DFT results

| Crystal | Space group | Case | Method | Result |
|---|---|---|---|---|
| scandium indium gallium oxide (Sc<sub>2</sub>InGaO<sub>6</sub>) | R3, No. 146 | - | SevenNet-l3i5 (machine-learned potential) | mean atomic volume 12 Å^3/atom |
| barium iron titanium oxide (BaFe<sub>2</sub>TiO<sub>6</sub>) | P4/mmm, No. 123 | lattice fixed to that of BaFe<sub>2</sub>ZrO<sub>6</sub> | PW91 | magnetic moment 0.6 μ_B/atom |
| copper indium gallium oxide (Cu<sub>2</sub>InGaO<sub>4</sub>) | P-3m1, No. 164 | - | DFT (PBE) | calculated band-gap energy 0.3 eV |
| barium aluminum silicide (Ba<sub>3</sub>Al<sub>2</sub>Si<sub>2</sub>) | Immm, No. 71 | biaxially strained by +1.5% in the (100) plane | PET-OMAD-S (machine-learned potential) | elastic strain energy 3.158 meV/atom; mean in-plane stress (negative in compression) 1.067 GPa |
| Y2SbBi | R-3m | - | DFT (PBEsol) | formation enthalpy -1.1 eV/atom |
| AlSiGeNbO8 | I-4m2 | - | WC | calculated lowest direct bandgap 3.696 eV |
| GeTiO<sub>4</sub> | Cmmm, No. 65 | lattice fixed to that of GeSiO<sub>4</sub> | DFT (PBE) | calculated lowest direct bandgap 1.481 eV |
| HfAg | P4/nmm | - | DFT (PBEsol) | lowest optical phonon frequency at Γ (imaginary shown as negative) 120.8 cm-1 |
| Sr<sub>2</sub>BaGe<sub>3</sub>O<sub>9</sub> | P4/mmm, No. 123 | biaxially strained by +1.5% in the (110) plane | DFT (PBEsol) | density of states within about 0.4 eV of the Fermi energy 0.184 states/eV per atom; elastic strain energy 5.647 meV/atom; mean in-plane stress (negative in compression) 5.550 GPa |
| lanthanum zinc molybdenum oxide (La<sub>2</sub>ZnMoO<sub>6</sub>) | R-3, No. 148 | - | DFT (PBE) | magnetic moment 0.2 μ_B/atom |
| SnGe<sub>2</sub>SiO<sub>8</sub> | P3, No. 143 | under an applied pressure of 15 GPa | DFT (PBEsol) | calculated lowest direct bandgap 3.245 eV |
| hafnium niobium titanium carbide (Hf<sub>2</sub>NbTi<sub>3</sub>C<sub>6</sub>) | C2/m, No. 12 | biaxially strained by -2.4% in the (001) plane | r2SCAN meta-GGA | maximum first-shell Ti–neighbour separation r<sub>max</sub> 2.249 Å; ε<sub>zz</sub> (z normal to the (001) plane) 1.189 % |
| In<sub>2</sub>SeS | P-6m2, No. 187 | - | DFT-LDA | mean atomic volume 26 Å^3/atom |
| cesium copper bismuth fluoride (Cs<sub>2</sub>CuBiF<sub>6</sub>) | P4/mmm, No. 123 | - | DFT (PBEsol) | mean atomic volume 20 Å^3/atom |
| Ba2ZrPbO6 | P4/mmm | - | MACE-MPA-0 (machine-learned potential) | mean atomic volume 16 Å^3/atom |
| Sr2PbTiO6 | P4/mmm | - | MACE-MPA-0 (machine-learned potential) | mean atomic volume 14 Å^3/atom |